Crystal	Theory	Remark	Result
TiCu/diamond(111) interface	r²SCAN with HSE06 band edges	this method failed its lab check	φBn 3.89 eV; φBp 1.41 eV
GeSe(100) [Pnma]/BaO(100) [Fm-3m] heterointerface	r²SCAN+rVV10 with HSE06 band edges	-	valence-band offset (film minus the substrate) 0.77 eV; conduction-band offset (film minus the substrate) -1.13 eV
Bi(0001) on SnO2(101) (rutile structure)	r²SCAN+rVV10	this method failed a lab check: a work of adhesion's change between two substrates	interfacial work of separation 0.66 J m⁻²; min(W_sep, 2γ_metal) 0.62 J m⁻²; wetting angle θ 0 °
monolayer PtSe2 on Pt(110)	r²SCAN+rVV10 with HSE06 band edges	this method failed a lab check: a barrier's change between two contacts, against spectra	φBn 1.107 eV; φBp 0.634 eV
RuO2(100) [P42/mnm]/InS(100) [Pnnm] interface	r²SCAN+rVV10	this method failed a lab check: work of separation	interfacial work of separation 0.89 J m⁻²
Hf2Cu on Si(001)	r²SCAN with HSE06 band edges	this method failed its lab check	φBn 0.45 eV; φBp 0.67 eV
MoTe2(001) [P21/m]/Rb2PbCl6(111) [Fm-3m] interface	r²SCAN+rVV10	-	d_min (film–substrate) 3.62 Å; potential step due to the interface dipole -0.91 eV
MgO(100) [Fm-3m]/TiC(100) [Fm-3m] interface	r²SCAN+rVV10	an idealized interface; this method failed its lab check	relaxed-ion inverse interface capacitance 0.2 m²/F; ΔEOT (relaxed ions) 0.1 Å
AlNi in contact with amorphous ZrO2	DFT-r2SCAN	a learned potential made the glass	vacuum WF of the gate electrode with the dielectric removed 4.200 eV; work of adhesion Wad for rigid separation 2.180 J m⁻²
Si–Si0.375Ge0.625 heterointerface, coherently strained to (001)-oriented Si	HSE06+SOC	-	conduction-band offset (second layer minus the first layer) 0.226 eV; valence-band offset (first layer minus the second layer) -0.656 eV; calculated band gap Eg of the first layer 1.123 eV; calculated band gap Eg of the second layer 0.693 eV
a-SiO2/largely crystalline HfO2 with a dipole layer of mixed oxide, 50% Nb plus 50% W	r²SCAN with HSE06's opening	a learned potential made the glass	calculated slab band-gap energy 3.856 eV
Si0.125Ge0.8125Sn0.0625–AlAs heterointerface, coherently strained to (110)-oriented GaAs	HSE06+SOC	-	valence-band offset (first layer minus the second layer) 1.247 eV; calculated band gap Eg of the first layer 0.712 eV; calculated band gap Eg of the second layer 1.969 eV
TaSi2(0001) [P6422]/La2O2Se(0001) [P-3m1] interface	r²SCAN+rVV10	this method failed a lab check: work of separation	interfacial work of separation 1.56 J m⁻²
GeO2(10-10) [P3121] with a NbN(10-11) [P-6m2] overlayer	r²SCAN+rVV10 with HSE06 band edges	this method failed a lab check: a barrier's change between two metals on one substrate	φBn 0.73 eV; φBp 4.70 eV
In0.625Ga0.375As0.625Sb0.375/GaSb on GaSb(001)	HSE06+SOC	-	conduction-band offset (second layer minus the first layer) 0.640 eV; valence-band offset (first layer minus the second layer) -0.276 eV; calculated band gap Eg of the first layer 0.225 eV; calculated band gap Eg of the second layer 0.589 eV
V6C5(0001) [P3112]/ZrO2(001) [P42/nmc] interface	r²SCAN+rVV10	-	d_min (film–substrate) 1.98 Å; potential step due to the interface dipole 1.27 eV
InAs0.8125Sb0.1875–InP0.8125Sb0.1875 heterointerface, coherently strained to (001)-oriented InAs	HSE06+SOC	-	conduction-band offset (second layer minus the first layer) 0.338 eV; valence-band offset (first layer minus the second layer) 0.245 eV; calculated band gap Eg of the first layer 0.112 eV; calculated band gap Eg of the second layer 0.696 eV
F-43m InAs(110) on P63/mmc BN(0001)	r²SCAN+rVV10	-	interfacial work of separation 0.23 J m⁻²; d_min (film–substrate) 3.45 Å; potential step due to the interface dipole 0.26 eV
Al4SiC4(10-10) [P63mc] with a ZrN(100) [Fm-3m] overlayer	r²SCAN+rVV10 with HSE06 band edges	this method failed a lab check: a barrier's change between two metals on one substrate	φBn 0.53 eV; φBp 1.40 eV
SrTi0.75Ge0.25O3–La0.5Y0.5ScO3 heterointerface, coherently strained to (001)-oriented SrTiO3	a dielectric-dependent hybrid+SOC	this method failed a lab check: barrier for electrons	conduction-band offset (second layer minus the first layer) 2.629 eV
Pm-3m ScAl3(111) on Fm-3m Pt(111)	r²SCAN+rVV10	-	interfacial work of separation 4.71 J m⁻²; d_min (film–substrate) 2.36 Å; contact potential difference (CPD) -1.48 eV
amorphous SiO2/largely crystalline HfO2 with an oxide layer of 50% Ga and 50% Zr	DFT-r2SCAN	a learned potential made the glass	Vth shift 0.006 V; change in thickness on adding the layer 2.363 Å; formation energy E_f per cation (crystalline oxide reference) 0.390 eV
RuGa on AlGaN2(000-1)	r²SCAN with HSE06 band edges	this method failed its lab check	φBn 2.39 eV; φBp 1.79 eV
LaRh3/4H-SiC(000-1) interface	DFT-r2SCAN	-	interfacial energy 0.41 J m⁻²
NbRh/BP(110) interface	r²SCAN with HSE06 band edges	this method failed its lab check	φBn 1.36 eV; φBp 0.59 eV
NiSi(001) [Pnma]/TiNb3O6(11-20) [R-3] interface	r²SCAN+rVV10	-	d_min (film–substrate) 1.69 Å; potential step due to the interface dipole 0.04 eV
amorphous Ti0.9Ta0.1O1.76N0.2 on GaN	r²SCAN with hybrid band edges	a learned potential made the glass; this method failed a lab check: barrier for electrons	conduction-band offset (insulator minus the semiconductor) 0.443 eV
Ba3P14(010) [P21/c] with a NdSb(100) [Fm-3m] overlayer	r²SCAN+rVV10 with HSE06 band edges	this method failed a lab check: a barrier's change between two metals on one substrate; 4f levels left out	φBn 0.65 eV; φBp 1.79 eV
GaAs0.1875Sb0.8125–Al0.1875Ga0.8125Sb heterointerface, coherently strained to (001)-oriented GaSb	HSE06+SOC	-	conduction-band offset (second layer minus the first layer) 0.373 eV; valence-band offset (first layer minus the second layer) 0.056 eV; calculated band gap Eg of the first layer 0.371 eV; calculated band gap Eg of the second layer 0.800 eV
TiN(001) on Sn-ended SrSnO3(010) (orthorhombic perovskite structure)	r²SCAN+rVV10 with HSE06 band edges	-	φBn -0.37 eV
NbC(100) [Fm-3m]/InGaO3(10-10) [P63/mmc] interface	r²SCAN+rVV10	this method failed a lab check: work of separation	interfacial work of separation 1.29 J m⁻²
BL MgAl2S4	r²SCAN+rVV10	this method failed a lab check: work of separation	work of adhesion 0.24 J m⁻²